DFT results

crystal & space group & system & functional & remark & result \\
\hline
Cd3SiO5 & P4/nmm & (101) surface & band alignment in G0W0 (on r²SCAN's bands) & - & E_vac − E_CBM (G_0W_0) 4.52 eV; G0W0 driving force for photocatalytic hydrogen evolution at pH 7 -0.50 eV; OER overpotential χ(O₂) supplied by the G₀W₀ valence band edge at pH 7 2.16 eV; limiting driving force for water splitting at pH 7 on the most stable surface (G0W0) -0.50 eV \\
scandium tellurate (Sc2TeO6) & No. 150 & - & an optimally tuned hybrid (PBE-based) & - & tuned short-range exact-exchange admixture 26.2 %; spatial spread of the Wannier orbital on which the hybrid functional is tuned 1.37 Å² \\
Ti2Ni2Ga(1 0 1) surface & No. 136 & - & the study of adsorption in HSE06 (starting from r²SCAN's structures) & - & energy of oxygen adsorption with the Heyd–Scuseria–Ernzerhof (HSE06) functional -1.66 eV; energy of nitrogen adsorption with the Heyd–Scuseria–Ernzerhof (HSE06) functional -1.79 eV; ΔΔE_ads(N − O) from HSE06 hybrid DFT -0.138 eV \\
Y3AlO & No. 221 & - & DFT (r2SCAN) & - & crystallographic density D_x 4.89 g/cm3; energy of cohesion 5.24 eV/atom; Fermi-level density of states 0.573 per eV per atom \\
Cu2Au6Ga(2 0 1) surface & No. 136 & - & DFT (r2SCAN) & perhaps lowered by a distortion & surface energy σ 0.94 J/m² \\
YSc2Sb & No. 86 & - & r²SCAN+rVV10 & - & largest atomic magnetic moment 0.28 μ_B; net magnetization 0.10 T; modulus of the electron spin polarization P(E_F) 18 %; magnetic energy difference ΔE = E_other − E_FM (lowest-energy other order) 5 meV per magnetic atom \\
TiBiH & P4/nmm & - & r²SCAN+D4 & the magnetic order is undecided & largest atomic magnetic moment 0.08 μ_B; net magnetization 0.03 T; modulus of the electron spin polarization P(E_F) 7 %; magnetic energy difference ΔE = E_other − E_FM (lowest-energy other order) 1 meV per magnetic atom \\
CaRu2B2 & No. 139 & - & DFT (PBEsol) & - & crystallographic density D_x 5.78 g/cm3; ΔE vs. competing phases 29 meV/atom; Fermi-level density of states 0.45 per eV per atom \\